According to PET-OMat-S (machine-learned potential), TiAg6Al6 (Immm) has a formation energy of 0.0 eV/atom.